r2SCAN gives SrRh₂B₂ (I4/mmm, No. 139) a minimum Rh–B interatomic distance of 2.10 Å and a minimum Sr–Rh interatomic distance of 3.29 Å.
r2SCAN gives SrMgAuSi₂ (I4̄m2, No. 119) a distance between nearest silicon atoms of 2.36 Å, a minimum Au–Si interatomic distance of 2.66 Å, a minimum Mg–Si interatomic distance of 2.66 Å and a minimum Sr–Si interatomic distance of 3.29 Å.
r2SCAN gives AgAuF₄ (I4/mcm, No. 140) a minimum Au–F interatomic distance of 1.95 Å and a minimum Ag–F interatomic distance of 2.50 Å.
HSE06 predicts that Li₃MnPdO₆ (C2, No. 5) has a theoretical bandgap of 0.16 eV.